Computed values

Task: estimate the r2SCAN+U result for FeGeSbO6 [P-31c].
Answer: electron density of states mass 19 m_e, effective density of conduction states at 300 K 2.1e+21 per cm³, distance to the next conduction band of its spin 0.00 eV, hole mass 3.2 m_e, hole density of states mass 7.9 m_e and effective density of valence states at 300 K 5.6e+20 per cm³

Q: What does r2SCAN give for orthorhombic Ti₅TaIr₆ [Immm]?
A: The resistivity times mean free path along worst axis is 19.2 ×10⁻¹⁶ Ω m².

Task: estimate the r2SCAN result for GdIr2B2 [Fddd].
Answer: mean Bader charge (Gd) 1.72 e, mean Bader charge (Ir) -0.94 e and mean Bader charge (B) 0.08 e

Q: What does r2SCAN+rVV10 give for monoclinic BaYNiTe₃ [C2/m]?
A: The electrons per atom (filled shells, Ba 5p) is 6.0, the band centre from the Fermi level (filled shells, Ba 5p) is -13.96 eV, the electrons per atom (filled shells, Y 4d) is 2.0, the electrons per atom (filled shells, Ni 3d) is 8.9, the band centre from the Fermi level (filled shells, Ni 3d) is -1.76 eV and the electrons per atom (filled shells, Te 5s) is 1.8.